First-principles data

r2SCAN shifted to the HSE06 gap run on orthorhombic ScCuFrF₆ [#74] finished: real part of the refractive index for E ∥ a at 589 nm = 1.53, real part of the refractive index for E ∥ b at 589 nm = 1.47, real part of the refractive index for E ∥ c at 589 nm = 1.49
r2SCAN+rVV10 run on C12H8CoN2O6 [C2/c] finished: ratio of bulk modulus to shear modulus = 2.37, vl = 4.48 km s⁻¹, transverse acoustic velocity = 2.33 km s⁻¹, average acoustic velocity = 2.61 km s⁻¹, TD = 363 K, glass limit of κ_lat = 1.1 W/(m·K)
DFT (r2SCAN) run on triclinic AgSrP₃O₉ [#2] finished: elastic tensor component C24 = -0.4 GPa, elastic tensor component C25 = -0.8 GPa, elastic tensor component C26 = -4.9 GPa, elastic tensor component C34 = 1.7 GPa, elastic tensor component C35 = 8.6 GPa, elastic tensor component C36 = -2.1 GPa
DFT (r2SCAN) run on rhombohedral Ir₃Co₂ [#166] finished: ħω_p (intraband, unscreened) = 6.51 eV, minimum Drude plasma frequency over polarization directions = 3.69 eV, −ε′/ε″ (633 nm) = 0.86, solar absorptance of an opaque sample = 23 %, T_lum (film thickness 10 nm) = 13 %, hyperbolic spectral bandwidth Δ(ħω) = 0.00 eV
DFT (r2SCAN) run on tetragonal In₄ZrMg₂ [#139] finished: Zr-4d N(EF) per eV per Zr atom = 0.41, In-5s N(EF) per eV per In atom = 0.034, In-5p N(EF) per eV per In atom = 0.28
DFT (r2SCAN) run on Hf₂CS MAX phase finished: number of electrons in occupied 5d states per Hf atom = 3.0, number of electrons in occupied 2p states per C atom = 3.4, mean energy of the filled carbon 2p states measured from the Fermi level = -4.14 eV, number of electrons in occupied 3p states per S atom = 4.6, mean energy of the filled sulfur 3p states measured from the Fermi level = -5.69 eV
DFT (r2SCAN) run on triclinic PaCs₄O₅ [#2] finished: number of electrons in occupied 5p states per Cs atom = 5.9, occupied Cs 5p band center relative to the valence band maximum = -7.83 eV, number of electrons in occupied 6d states per Pa atom = 1.7, occupied Pa 6d band center relative to the valence band maximum = -2.28 eV, number of electrons in occupied 5f states per Pa atom = 1.6, occupied Pa 5f band center relative to the valence band maximum = -1.24 eV
r2SCAN+rVV10 run on monoclinic Y₂Se₂S [#12] finished: ΔHf = -2.20 eV atom⁻¹